crystal & system & functional & remark & initial-state ΔBE(Zn 1s) vs. the Zn mean in the defect-free film [eV] & initial-state contribution to the Zn 1s binding energy shift, referenced to the same atom with no defect present [eV] \\
\hline
non-crystalline InGaZnO$_4$ & Zn atom (bonded to 4 O; 4.00 Å from the defect) at an O vacancy (charge +2; the missing O was bonded to 1 In, 1 Ga and 2 Zn; nearest metals Zn at 1.9 Å, Ga at 2.1 Å, Zn at 2.5 Å, In at 3.0 Å and Ga at 3.1 Å) & r²SCAN & not checked against measurements; a learned potential made the glass; without the cell's charged background, about 0.2 eV higher per unit of positive charge; with the core hole its sign may differ & 0.22 & -0.09 \\